{"formula": "Ge7C3", "sg": "Cm", "xc": "PET-OMAD-S (machine-learned potential)", "formation energy from the elements [eV atom⁻¹]": 0.50}
{"formula": "Cr2AuN", "sg": "Pmmn", "xc": "PET-OMat-S (machine-learned potential)", "remark": "not the ground state", "formation energy from the elements [eV atom⁻¹]": -0.24}
{"formula": "Sr2FeO3H", "sg": "Immm", "xc": "HSE06 hybrid DFT", "formation energy from the elements [eV atom⁻¹]": -2.01}
{"formula": "MgHg4S5", "sg": "P3m1", "case": "P3m1-ordered, unlike-pair fraction 10%", "xc": "r2SCAN-L", "remark": "doubtful: it includes the strain energy of another functional's geometry", "formation energy from the elements [eV atom⁻¹]": -0.43}
{"formula": "Zn2HgN6F6", "sg": "C2/m", "xc": "r2SCAN+rVV10", "formation energy from the elements [eV atom⁻¹]": -1.31}
{"formula": "YbRuS3", "sg": "Pnma", "xc": "HSE06 hybrid DFT", "remark": "doubtful: it includes the strain energy of another functional's geometry", "formation energy from the elements [eV atom⁻¹]": -0.93}
{"formula": "Mg3VIr4", "sg": "R-3m", "xc": "SevenNet-0 (machine-learned potential)", "formation energy from the elements [eV atom⁻¹]": -0.42}
{"formula": "Pt3Ir2PdNi6", "sg": "Pmm2", "xc": "PET-OMat-S (machine-learned potential)", "formation energy from the elements [eV atom⁻¹]": -0.02}
{"formula": "NiV2Si2", "sg": "P4/mbm", "xc": "r2SCAN meta-GGA", "formation energy from the elements [eV atom⁻¹]": -0.45}
{"formula": "IrNiCuAl", "sg": "P4mm", "xc": "rev-vdW-DF2", "remark": "doubtful: it includes the strain energy of another functional's geometry", "formation energy from the elements [eV atom⁻¹]": -0.18}
{"formula": "Y2As", "sg": "P4/nmm", "xc": "r2SCAN meta-GGA", "formation energy from the elements [eV atom⁻¹]": -1.10}
{"formula": "ScGaAl2N4", "sg": "P1", "xc": "r2SCAN meta-GGA", "formation energy from the elements [eV atom⁻¹]": -1.38}
{"formula": "HfTiZrS3Se3", "sg": "R3", "xc": "r2SCAN+D3(BJ)", "formation energy from the elements [eV atom⁻¹]": -1.62}
{"formula": "TaCuSi", "sg": "P63/mmc", "xc": "DFT (PBEsol)", "formation energy from the elements [eV atom⁻¹]": -0.28}
{"formula": "In2B4AsPSb4", "sg": "Cm", "xc": "r2SCAN meta-GGA", "formation energy from the elements [eV atom⁻¹]": 0.21}
{"formula": "TiMoNi4Ag2", "sg": "P-4m2", "xc": "r2SCAN+rVV10", "remark": "doubtful: it includes the strain energy of another functional's geometry", "formation energy from the elements [eV atom⁻¹]": 0.25}
{"formula": "NbNiPt", "sg": "Pma2", "xc": "SOGGA", "formation energy from the elements [eV atom⁻¹]": -0.32}
{"formula": "Y3Lu3Al2N", "sg": "Fmm2", "xc": "r2SCAN meta-GGA", "formation energy from the elements [eV atom⁻¹]": -0.64}
{"formula": "La6CuPdAl6Si4", "sg": "P-62m", "xc": "r2SCAN meta-GGA", "formation energy from the elements [eV atom⁻¹]": -0.66}
{"formula": "NiGa2", "sg": "P4/mmm", "xc": "MACE-MPA-0 (machine-learned potential)", "formation energy from the elements [eV atom⁻¹]": -0.29}
{"formula": "Sc3Te2S2", "sg": "C2/m", "xc": "N12", "remark": "doubtful: it includes the strain energy of another functional's geometry", "formation energy from the elements [eV atom⁻¹]": -1.45}
{"formula": "C2H6Cl5SeTa", "sg": "Cmc21", "xc": "DFT-LDA", "remark": "doubtful: it includes the strain energy of another functional's geometry", "formation energy from the elements [eV atom⁻¹]": -0.73}
{"formula": "Ag2TiF6 (silver hexafluorotitanate)", "sg": "P-31m", "xc": "r2SCAN meta-GGA", "formation energy from the elements [eV atom⁻¹]": -2.61}
{"formula": "RhCo6Pt", "sg": "P-6m2", "xc": "r2SCAN meta-GGA", "formation energy from the elements [eV atom⁻¹]": -0.07}
{"formula": "Hf4Se5S3", "sg": "Pm", "case": "Pm order with 50% unlike pairs", "xc": "r2SCAN+D3(BJ)", "formation energy from the elements [eV atom⁻¹]": -1.67}
{"formula": "Nb2Ni", "sg": "Cmmm", "case": "ordered, space group Cmmm", "xc": "SevenNet-l3i5 (machine-learned potential)", "remark": "doubtful: it relaxed to a cell whose proportions differ from the given one's by over 8%", "formation energy from the elements [eV atom⁻¹]": -0.03}
{"formula": "FeCo4In5", "sg": "P4/mmm", "xc": "OFR2", "remark": "doubtful: it includes the strain energy of another functional's geometry", "formation energy from the elements [eV atom⁻¹]": 0.16}
{"formula": "AlBiS", "sg": "C2/m", "xc": "MS1", "remark": "doubtful: it includes the strain energy of another functional's geometry", "formation energy from the elements [eV atom⁻¹]": -0.56}
{"formula": "SrCaCo4C4", "sg": "I422", "xc": "r2SCAN+rVV10", "formation energy from the elements [eV atom⁻¹]": 0.20}
{"formula": "Rb3KCu2P2", "sg": "Pm", "xc": "HSE06 hybrid DFT", "formation energy from the elements [eV atom⁻¹]": -0.35}
{"formula": "LiIn2F6", "sg": "P321", "xc": "SevenNet-l3i5 (machine-learned potential)", "formation energy from the elements [eV atom⁻¹]": -2.51}
{"formula": "Co3CuAl2", "sg": "Cm", "xc": "r2SCAN meta-GGA", "remark": "doubtful: it relaxed to a cell whose proportions differ from the given one's by over 8%", "formation energy from the elements [eV atom⁻¹]": -0.18}